Simulation summary

Pr2C2H [P21/m, No. 11], spin-orbit: if heavy
functional: r2SCAN
lowest principal value of ρe-ph at 300 K from r2SCAN with any correction for spin-orbit interaction: 20.84 micro-ohm cm
ρ_max/ρ_min over directions (r2SCAN, SOC-corrected where applicable): 5.90
phonon-limited electrical resistivity at 77 K from the Ziman formula: 5.21 micro-ohm cm
(1/ρ)(dρ/dT) of the phonon-limited resistivity at 300 K in r2SCAN with any SOC correction: 0.419 % per K
r2SCAN Drude scattering time τ of electrons at 300 K, including any SOC correction: 7.7 fs
r2SCAN plasma energy including any spin-orbit correction: 4.00 eV

B2 NiAl [Pm-3m]
functional: r2SCAN
lowest principal value of ρe-ph at 300 K from r2SCAN with any correction for spin-orbit interaction: 5.48 micro-ohm cm

C2 Ga1 Ti3 [P63/mmc, No. 194]
functional: r2SCAN
lowest principal value of ρe-ph at 300 K from r2SCAN with any correction for spin-orbit interaction: 13.96 micro-ohm cm

RuB4 [Pmmn]
functional: r2SCAN
lowest principal value of ρe-ph at 300 K from r2SCAN with any correction for spin-orbit interaction: 12.64 micro-ohm cm

La3 O1 Zn1 [Cmcm, No. 63], spin-orbit: if heavy
functional: r2SCAN
lowest principal value of ρe-ph at 300 K from r2SCAN with any correction for spin-orbit interaction: 94.38 micro-ohm cm
ρ_max/ρ_min over directions (r2SCAN, SOC-corrected where applicable): 1.26
phonon-limited electrical resistivity at 77 K from the Ziman formula: 23.20 micro-ohm cm
(1/ρ)(dρ/dT) of the phonon-limited resistivity at 300 K in r2SCAN with any SOC correction: 0.345 % per K
r2SCAN Drude scattering time τ of electrons at 300 K, including any SOC correction: 5.4 fs
r2SCAN plasma energy including any spin-orbit correction: 2.88 eV

B4 Nb3 [Immm, No. 71]
functional: r2SCAN
lowest principal value of ρe-ph at 300 K from r2SCAN with any correction for spin-orbit interaction: 8.02 micro-ohm cm

Li1 Pd6 Ti1 [P4/mmm, No. 123]
functional: r2SCAN
lowest principal value of ρe-ph at 300 K from r2SCAN with any correction for spin-orbit interaction: 26.42 micro-ohm cm

Al2 O2 Sc5 [Imma, No. 74]
functional: r2SCAN
lowest principal value of ρe-ph at 300 K from r2SCAN with any correction for spin-orbit interaction: 74.27 micro-ohm cm